DFT results

formula & case & method & remark & highest occupied level of the slab (before the step, relative to vacuum) [eV] & lowest unoccupied level of the slab (before the step, relative to vacuum) [eV] \\
\hline
SiO₂ (amorphous, free surface OH: 1.4 nm⁻²) & etch step (*O)3Si(OH) + HF(g) + NH3(g) → (*O)2SiF(OH) + *OH + NH3(g) (HF breaking the Si-O back bond, with NH3 as the proton's relay), reaction site: Si, initial bonds to O: 1.62, 1.63, 1.65 and 1.66 Å, bond broken: 1.66 Å, cell area: 1.45 nm² & r2SCAN+rVV10 & one patch of a glass that a learned potential made; one site of one small amorphous model; the surface is metastable, as it has a lower form & -8.00 & -2.22 \\